{"compound": "tetragonal rutile SnO2", "system": "substitutional yttrium on the tin site (Y_{Sn}), charge 0, spin 1/2, about Cs symmetry, nucleus: Sn with 6 O at 2.06 to 2.08 Å, 3.63 Å from the atom with the most spin", "method": "r2SCAN on HSE06 geometries", "N↑ − N↓ in the atom's Voronoi cell [electrons]": -0.001}
{"compound": "the reaction CoH(PF3)4* → CoH(PF3)3* + PF3* on Co/Si-terminated CoSi(100) precovered with 2.6 N(CH3)2 per nm²", "system": "1.56 nm² cell", "method": "r2SCAN+rVV10//rev-vdW-DF2", "remark": "the same calculation in rev-vdW-DF2 missed its lab check on clean surfaces' barriers; it may split as it lands; the energy of spin polarization is rev-vdW-DF2's; only an estimate, as no saddle converged; the slab's lower magnetic state isn't used", "transition-state energy relative to the adsorbed reactant [eV]": 0.92}
{"compound": "an extra N atom in amorphous Ru37Ta37N26", "system": "in one cell, at the highest saddle of the easiest endless path, with nearby atoms Ru 1.90, Ru 1.90, Ru 2.13, Ta 2.15, Ta 2.46 Å away", "method": "r²SCAN", "remark": "a learned potential made the glass", "QTAIM charge on N [e]": -1.22, "rough estimate of the partial volume of nitrogen [Å3]": 9.7, "Δr_max over all host atoms (found for Ru) [Å]": 0.42}
{"compound": "fluorinated m-ZrO2(-111) with 18.0 F/nm²", "system": "ligand transfer F* + TiCl4 → Cl* + TiFCl3, which hands Cl to a top Zr atom (originally bonded to 5 F and 3 O; already with 2 Cl in place of as many F), in-plane supercell area: 1.33 nm2", "method": "r2SCAN+rVV10", "remark": "not checked against measurements; other bonds change too; the starting surface has a lower form; the surface is metastable, as it has a lower form", "adsorption energy E_ads prior to reaction, with negative values for exothermic adsorption [eV]": -1.13}
{"compound": "A-La2O3", "system": "substitutional yttrium on the lanthanum site paired with substitutional strontium on the lanthanum site (Y_{La}–Sr_{La}), charge 0, spin 1/2, about C1 symmetry, nucleus: La with 7 O at 2.32 to 2.79 Å, 4.77 Å from the atom with the most spin", "method": "HSE06", "remark": "a lower, rearranged state exists; the isotropic part lacks core polarization", "smallest-magnitude principal value of the HFC tensor A(¹³⁹La) [MHz]": 3.90, "intermediate-magnitude principal value of the ¹³⁹La hyperfine tensor [MHz]": 4.06, "eigenvalue of the ¹³⁹La hyperfine interaction tensor with the largest absolute value [MHz]": 18.3}
{"compound": "B4 ZnO", "system": "substitutional sodium on the zinc site paired with substitutional sodium on the zinc site (Na_{Zn}–Na_{Zn}), charge -1, spin 1/2, about Cs symmetry, nucleus: O with 3 Zn at 1.92 to 1.93 Å and 1 Na at 2.19 Å, 3.3 Å from the atom with the most spin", "method": "r2SCAN on HSE06 geometries", "remark": "in a test radical the isotropic part was over 25% off the all-electron value", "isotropic ¹⁷O HFCC [MHz]": -5.48, "¹⁷O dipolar hyperfine coupling T (A∥ = a_iso + 2T) [MHz]": -6.80}
{"compound": "the reaction Ni(CH3CH(CH2)CH3)Cl* + H* → NiCl* + CH3CH(CH3)CH3* on Al-terminated NiAl(100)", "method": "optB88-vdW//rev-vdW-DF2", "remark": "this method puts whole depositions too far uphill", "surface reaction energy ΔE, each adsorbate in its own cell [eV]": 0.36}
{"compound": "Pt_6 cluster on β-Si3N4(10-10) with 4.5 NH2 and 4.5 NH groups per nm²", "system": "most stable horizontal arrangement", "method": "r2SCAN+rVV10", "remark": "a lower flat form between the capping groups may have been missed; the flat form isn't level", "minimum Pt-Pt interatomic distance in the cluster [Å]": 2.44, "nearest-neighbour distance to surface N [Å]": 2.11, "net atomic charge summed over the cluster, Bader method [e]": -0.65, "ms of the cluster (Hirshfeld, net) [Bohr magnetons]": 0.0, "binding energy of the cluster to the surface, relative to the free cluster in the same frozen geometry (positive if bound) [eV]": 7.25}